DFT results

Calculations on a surface Si atom (bonded to 3 Si, and to O of the adsorbate; 0.4 Å below the adsorbate-free surface's top heavy atom) beside intact adsorbed HCOOH on clean Si(100)-p(2×2) with buckled dimers (coverage 0.85 per nm²) with PBEsol ΔSCF on r2SCAN+rVV10 geometries (remark: at best metastable, as a reacted form is lower) yield a core-level Si 2p3/2 binding energy (from the vacuum level of the adsorbate-free surface, calibrated to one measured line) of 104.87 eV and a core-level Si 2p3/2 binding-energy shift (relative to the substrate's own line) of 0.53 eV.

Calculations on a surface Si atom (bonded to 4 Ni and Si, and to N of the adsorbate; level with the adsorbate-free surface's top heavy atom) beside intact adsorbed HNEtMe on NiSi(010) (clean surface, Pnma indexing, b = shortest axis) (coverage 0.89 per nm²) with RPBE ΔSCF on r2SCAN+rVV10 geometries (remark: its lab check passed, but had no case like this; the thin slab distorts; the surface is metastable, as it has a lower form) yield a core-level Si 2p3/2 binding energy (from the Fermi level, calibrated to one measured line) of 99.88 eV and a core-level Si 2p3/2 binding-energy shift (relative to the substrate's own line) of 0.20 eV.